Au$_2$Ga$_2$Pd$_3$ (C2/m, #12) by HSE12s -> DOS within ~0.2 eV of E$_F$ 0.271 states/eV per atom
Ag$_2$CoW (Cmcm, #63) by PBEsol -> DOS within ~0.2 eV of E$_F$ 0.951 states/eV per atom
Al$_3$Co$_4$Si (R3, #146), +3.6% shear strain between [1-100] and [0001] by r2SCAN+rVV10 -> DOS within ~0.2 eV of E$_F$ 0.746 states/eV per atom, strain energy 5.009 meV/atom, shear stress 3.868 GPa
Hf$_2$PdSi$_2$ (C2/m, #12) by HSE06 -> DOS within ~0.2 eV of E$_F$ 0.285 states/eV per atom
AgCu$_7$ (P$\bar{6}$m2, #187), at 12 GPa by WC -> DOS within ~0.2 eV of E$_F$ 0.316 states/eV per atom
Si$_4$W$_3$ (I4/mmm, #139) by HSE06 -> DOS within ~0.2 eV of E$_F$ 0.145 states/eV per atom
Ir$_2$Si$_2$Sr (I4/mmm, #139), +1.5% uniaxial strain along [100] by HSEsol -> DOS within ~0.2 eV of E$_F$ 0.204 states/eV per atom
CoCuMoRh (F$\bar{4}$3m, #216) by LDA (remark: not the ground state) -> DOS within ~0.2 eV of E$_F$ 1.079 states/eV per atom, Fermi-surface average of v$_F$ 1.962 10⁵ m/s, highest spin moment of any atom 0.000 μB
As$_2$O$_2$Se (I4/mmm, #139) by vdW-DF-cx -> DOS within ~0.2 eV of E$_F$ 0.070 states/eV per atom
Co2AuSn (P4/mmm), +2% biaxial strain in the (100) plane by LDA -> DOS within ~0.2 eV of E$_F$ 0.958 states/eV per atom, Fermi-surface average of v$_F$ 1.812 10⁵ m/s, spin polarization P close to the Fermi level -62.16 %, highest spin moment of any atom 0.614 μB, strain energy 9.906 meV/atom, mean in-plane stress σ$_∥$ (positive = tensile) 5.648 GPa
B$_4$CrMgMn$_2$ (Pmmm, #47) by OFR2 -> DOS within ~0.2 eV of E$_F$ 0.391 states/eV per atom
C$_2$Mo$_3$ (Cmcm, #63) by LDA -> DOS within ~0.2 eV of E$_F$ 0.417 states/eV per atom
potarite (HgPd), +4.5% shear strain between [100] and [001] by LDA -> DOS within ~0.2 eV of E$_F$ 0.265 states/eV per atom, Fermi-surface average of v$_F$ 10.00 10⁵ m/s, strain energy 8.615 meV/atom, shear stress 3.564 GPa
Al$_3$Np (Pm$\bar{3}$m, #221), +4.5% uniaxial strain along [110] by HSE06 (remark: not the ground state) -> DOS within ~0.2 eV of E$_F$ 0.363 states/eV per atom, spin polarization P close to the Fermi level -14.35 %, highest spin moment of any atom 3.623 μB, strain energy -107.4 meV/atom, σ$_{uniaxial}$ (tensile > 0) 3.736 GPa; vs measured: unstrained Al3Np (AuCu3 type, Pm-3m): ordered moment 1.2 μB (for Np, neutron diffraction or Mössbauer)
BaCaTaNbO6 (F-43m), +1% uniaxial strain along [001] by optB88-vdW -> DOS within ~0.2 eV of E$_F$ 0.284 states/eV per atom, strain energy 1.206 meV/atom, σ$_{uniaxial}$ (tensile > 0) 2.992 GPa
TaCu3 (Fm-3m) by LDA -> DOS within ~0.2 eV of E$_F$ 0.370 states/eV per atom, Fermi-surface average of v$_F$ 4.609 10⁵ m/s
FeHfSb (P6$_3$mc, #186) by PBEsol -> DOS within ~0.2 eV of E$_F$ 0.707 states/eV per atom, spin polarization P close to the Fermi level -76.67 %, highest spin moment of any atom 0.961 μB, magnetocrystalline anisotropy K per atom (K > 0 for an easy axis) -0.042 meV/atom, MAE per unit volume (positive for easy-axis anisotropy) -0.390 MJ/m³, orbital moment m$_{orb}$ of the most strongly magnetic element 0.047 μB
Co$_4$GeMn$_2$Si (P4/mmm, #123) by HSE06 -> DOS within ~0.2 eV of E$_F$ 0.310 states/eV per atom, spin polarization P close to the Fermi level 12.15 %, G$_{VRH}$ 102.8 GPa, polycrystalline Young's modulus (Hill) 257.6 GPa, elastic stiffness coefficient c$_{11}$ 326.1 GPa, elastic stiffness coefficient c$_{12}$ 70.96 GPa
Au$_2$P$_2$Sr (I4/mmm, #139), on the lattice of SrNi2P2 by r²SCAN -> DOS within ~0.2 eV of E$_F$ 0.338 states/eV per atom
CoPu$_2$ (P$\bar{6}$2m, #189), +3.6% biaxial strain in the (0001) plane by r²SCAN (remark: doubtful: it relaxed to a cell whose proportions differ from the given one's by over 8%) -> DOS within ~0.2 eV of E$_F$ 2.234 states/eV per atom, spin polarization P close to the Fermi level 64.84 %, highest spin moment of any atom 5.050 μB, strain energy 5.025 meV/atom, mean in-plane stress σ$_∥$ (positive = tensile) 0.833 GPa
S$_4$Se$_2$V$_2$W (P3m1, #156) by rev-vdW-DF2 -> DOS within ~0.2 eV of E$_F$ 0.468 states/eV per atom, spin polarization P close to the Fermi level -41.30 %, highest spin moment of any atom 0.726 μB
MoRh$_8$Ta (Cmmm, #65), +2% biaxial strain in the (001) plane, other dimensions held by PBEsol -> DOS within ~0.2 eV of E$_F$ 1.167 states/eV per atom, strain energy 20.81 meV/atom, mean in-plane stress σ$_∥$ (positive = tensile) 11.15 GPa
Cu$_3$Se$_2$ (R32, #155), +3.6% biaxial strain in the (0001) plane by PBEsol -> DOS within ~0.2 eV of E$_F$ 0.598 states/eV per atom, strain energy 12.49 meV/atom, mean in-plane stress σ$_∥$ (positive = tensile) 3.597 GPa
HfN (P-62m), +3% biaxial strain in the (0001) plane by HSE06 (remark: doubtful: the average over energy may be far from the value at the Fermi level itself, and can even change the other way) -> DOS within ~0.2 eV of E$_F$ 0.474 states/eV per atom
Cu$_4$GeZn (P$\bar{1}$, #2) by r²SCAN -> DOS within ~0.2 eV of E$_F$ 0.254 states/eV per atom
Hf2V3Co (R-3m), at 10 GPa by SCAN+rVV10 -> DOS within ~0.2 eV of E$_F$ 0.733 states/eV per atom
BiLaO$_2$ (R$\bar{3}$m, #166) by OFR2 -> DOS within ~0.2 eV of E$_F$ 0.152 states/eV per atom, Fermi-surface average of v$_F$ 10.43 10⁵ m/s
AlAu$_3$Pb$_4$Sr$_2$ (P$\bar{4}$m2, #115), on the lattice of Sr2Au3AlGe4 by WC -> DOS within ~0.2 eV of E$_F$ 0.324 states/eV per atom
CaFeGe$_2$Ir (I$\bar{4}$m2, #119) by HSE06 -> DOS within ~0.2 eV of E$_F$ 0.328 states/eV per atom, spin polarization P close to the Fermi level 20.84 %, highest spin moment of any atom 2.608 μB
Sr2Au4AgSn3 (P-4m2), +2% biaxial strain in the (001) plane, other dimensions held by r²SCAN -> DOS within ~0.2 eV of E$_F$ 0.344 states/eV per atom, strain energy 8.541 meV/atom, mean in-plane stress σ$_∥$ (positive = tensile) 2.625 GPa
palladium monotelluride (Fm$\bar{3}$m, #225), +1% biaxial strain in the (001) plane by PBEsol -> DOS within ~0.2 eV of E$_F$ 0.621 states/eV per atom, Fermi-surface average of v$_F$ 9.398 10⁵ m/s, strain energy 3.157 meV/atom, mean in-plane stress σ$_∥$ (positive = tensile) 2.379 GPa
IrPbTe$_4$ (P2/m, #10) by LDA -> DOS within ~0.2 eV of E$_F$ 0.474 states/eV per atom, G$_{VRH}$ 29.28 GPa, polycrystalline Young's modulus (Hill) 76.31 GPa, Poisson's ratio ν$_H$ in the Hill approximation 0.303, v$_L$ (polycrystal) 3.340 km s⁻¹, S-wave velocity of the polycrystalline material 1.775 km s⁻¹